First-principles data

Task: estimate the RPBE on r2SCAN geometries result for a Bi substitutional on N in MoN in Pnma, orthorhombic (rich limits set by the pure elements or spontaneous vacancies, ignoring other compounds) (remark: not checked against measurements; the perfect host can distort, which makes this less sure).
Answer: solution energy (Mo-rich, Bi from bulk Bi) 9.58 eV and solution energy (N-rich, Bi from bulk Bi) 10.02 eV

Task: estimate the PBEsol on r2SCAN geometries result for a Co substitutional on Ti in TiSi2 in Cmcm, orthorhombic (remark: not checked against measurements).
Answer: solution energy (against bulk Co and bulk Ti) 2.37 eV

Q: What does optB86b-vdW on r2SCAN geometries give for Li on Ta's site in Ta in P42/mnm (the lowest of the inequivalent sites) (remark: not checked against measurements)?
A: The solution energy (against bulk Li) is 1.47 eV.

Task: estimate the RPBE on r2SCAN geometries result for an Ag substitutional on Ti in TiSi in Pnma, orthorhombic (rich limits set by the pure elements or spontaneous vacancies, ignoring other compounds) (remark: not checked against measurements).
Answer: solution energy (Ti-rich, Ag from bulk Ag) 3.25 eV and solution energy (Si-rich, Ag from bulk Ag) 1.77 eV

Q: What does PBEsol on r2SCAN geometries give for zinc interstitial in amorphous Ti42C17N41 (relaxed from the largest voids, mean over sites) (remark: not checked against measurements; a learned potential made the glass)?
A: The solution energy (against bulk Zn) is 0.35 eV.

Task: estimate the PBEsol on rescaled r2SCAN geometries result for H trapped at a vacancy of Si in Ti3SiC2 in P63/mmc (H next to 3 Ti, including the vacancy's formation, H taken from H2 gas, removed Si referred to the pure element) (remark: not checked against measurements).
Answer: solution energy (without zero-point energy) 1.58 eV and solution energy (with zero-point energy from r2SCAN) 1.66 eV

Task: estimate the RPBE on rescaled r2SCAN geometries result for the V_Al–B complex in Ni2Al3 in P-3m1, trigonal (the lowest of the inequivalent Al sites, B next to 6 Ni and 6 Al, including the vacancy's formation, B taken from α-rhombohedral B, removed Al referred to the pure element) (remark: not checked against measurements).
Answer: solution energy (without zero-point energy) 2.02 eV

Task: estimate the PBEsol on r2SCAN geometries result for the Cd interstitial in IrSi in Pnma, orthorhombic (remark: not checked against measurements; it pushes an atom of Ir off its site).
Answer: solution energy (against bulk Cd) 3.55 eV

Q: What does r2SCAN meta-GGA give for interstitial Fe in VN in P-6m2 (remark: not checked against measurements)?
A: The solution energy (against bulk Fe) is 8.03 eV.

Q: What does RPBE on r2SCAN geometries give for a Ti substitutional on Zr in ZrC in Fm-3m, cubic (remark: not checked against measurements)?
A: The solution energy (against bulk Ti and bulk Zr) is 0.59 eV.

Task: estimate the RPBE on r2SCAN geometries result for an extra Zr atom in amorphous Cu50Ta50 (relaxed from the largest voids, mean over sites) (remark: not checked against measurements; a learned potential made the glass).
Answer: solution energy (against bulk Zr) 0.50 eV

Task: estimate the RPBE on r2SCAN geometries result for an Au substitutional on P in MoP in P-6m2, hexagonal (rich limits set by the pure elements or spontaneous vacancies, ignoring other compounds) (remark: not checked against measurements).
Answer: solution energy (Mo-rich, Au from bulk Au) 2.09 eV and solution energy (P-rich, Au from bulk Au) 3.34 eV

Task: estimate the optB86b-vdW on r2SCAN geometries result for a Ru substitutional on Zr in ZrSi2 in Cmcm, orthorhombic (rich limits set by the pure elements or spontaneous vacancies, ignoring other compounds) (remark: not checked against measurements).
Answer: solution energy (Zr-rich, Ru from bulk Ru) 2.68 eV and solution energy (Si-rich, Ru from bulk Ru) 0.67 eV

Q: What does HSE06 on r2SCAN geometries give for tin interstitial in amorphous Ta2O5 (charge +3, Fermi level at mid-gap, mean over cells' lowest sites) (remark: not checked against measurements; a learned potential made the glass; the glass settled further in some cells)?
A: The solution energy (against a free Sn atom) is -3.79 eV.

Q: What does HSE06 on r2SCAN geometries give for molybdenum interstitial in amorphous Sc2O3 (charge +1, Fermi level at mid-gap, mean over cells' lowest sites) (remark: not checked against measurements; a learned potential made the glass; charge or spin leaves the guest in some cells; an electronic state is unsure)?
A: The solution energy (against a free Mo atom) is -2.69 eV.

Q: What does r2SCAN meta-GGA give for silver interstitial in amorphous LaAlO3 (charge -1, Fermi level at mid-gap, mean over cells' lowest sites) (remark: not checked against measurements; a learned potential made the glass)?
A: The solution energy (against bulk Ag) is 3.31 eV and the solution energy (against a free Ag atom) is 0.44 eV.